Task: estimate the DFT-r2SCAN result for BiInPb$_{3}$ in P2$_{1}$/m.
Answer: room-temperature resistivity 79.8 uOhm cm

Q: What does DFT-r2SCAN give for CaCu5-type LaCu5 in P6/mmm?
A: The room-temperature resistivity is 23.1 uOhm cm.

Q: What does DFT-r2SCAN give for δ-Ni2Al3 in P-3m1?
A: The room-temperature resistivity is 5.0 uOhm cm.

Task: estimate the DFT-r2SCAN result for C$_{3}$Hf$_{2}$Zr in P$\bar{3}$m1.
Answer: room-temperature resistivity 14.5 uOhm cm